According to LDA, an isolated Sr impurity in HfTa$_{2}$N in P4/nmm, tetragonal has an enthalpy of solution of Sr of 2.04 eV, a heat of solution of strontium at its solubility limit of 2.04 eV and a Sr-induced volume change per dopant atom of 8.6 Å3.

At the r2SCAN level, an isolated Sr impurity in Hf$_{2}$MoC$_{3}$ in P-3m1, trigonal shows an enthalpy of solution of Sr of 3.61 eV, a heat of solution of strontium at its solubility limit of 3.92 eV and a Sr-induced volume change per dopant atom of 9.7 Å3.

According to r2SCAN, a dilute Sr solute in Hf4C3N in R-3m has an enthalpy of solution of Sr of 1.96 eV, a heat of solution of strontium at its solubility limit of 2.42 eV and a Sr-induced volume change per dopant atom of 9.9 Å3.

At the r2SCAN level, an isolated Sr impurity in Ti$_{4}$C$_{3}$ in C2/m, monoclinic shows an enthalpy of solution of Sr of 4.79 eV, a heat of solution of strontium at its solubility limit of 4.79 eV and a Sr-induced volume change per dopant atom of 11.9 Å3.

According to r2SCAN, an isolated Sr impurity in HfVB$_{4}$ in P6/mmm, hexagonal has an enthalpy of solution of Sr of 1.87 eV, a heat of solution of strontium at its solubility limit of 3.94 eV and a Sr-induced volume change per dopant atom of 7.6 Å3.

At the r2SCAN level, an isolated Sr impurity in Hf$_{2}$NbC$_{2}$ in C2/c, monoclinic shows an enthalpy of solution of Sr of 3.55 eV, a heat of solution of strontium at its solubility limit of 3.55 eV and a Sr-induced volume change per dopant atom of 8.8 Å3.

At the r2SCAN level, a dilute Sr solute in Hf6N in P-31m shows an enthalpy of solution of Sr of 3.03 eV, a heat of solution of strontium at its solubility limit of 3.03 eV and a Sr-induced volume change per dopant atom of 10.6 Å3.